DFT results

crystal  system  theory  remark  ω_max of H (harmonic) [1/cm]  H Bader charge [e]
interstitial H in non-crystalline InGaZnO4  total charge -1, r(H–In) = 1.80 Å, r(H–Zn) = 1.94 Å, r(H···O) = 2.78 Å to the nearest O  r2SCAN  a learned potential made the glass; this method's wavenumbers just missed their lab check  1493  -0.41